DFT results

Mn7F16 in R-3 / r2SCAN+U / F_vib including zero-point energy at 50 K: 47 meV atom⁻¹ / F_vib including zero-point energy at 100 K: 45 meV atom⁻¹ / F_vib including zero-point energy at 200 K: 32 meV atom⁻¹ / F_vib including zero-point energy at 298 K: 10 meV atom⁻¹ / F_vib including zero-point energy at 600 K: -98 meV atom⁻¹ / F_vib including zero-point energy at 1000 K: -298 meV atom⁻¹
monticellite (CaMgSiO4) in Pnma, p-type transport / r2SCAN + spin-orbit coupling / thermopower S with 1e+18 carriers/cm³ at 600 K: 832 μV K⁻¹ / thermopower S with 1e+19 carriers/cm³ at 600 K: 634 μV K⁻¹ / thermopower S with 1e+20 carriers/cm³ at 600 K: 436 μV K⁻¹ / thermopower S with 1e+21 carriers/cm³ at 600 K: 242 μV K⁻¹